DFT results

DFT (PBEsol) gives MgCd2SeTe2 (No. 8) (P = 4 GPa) a theoretical direct band gap of 1.207 eV.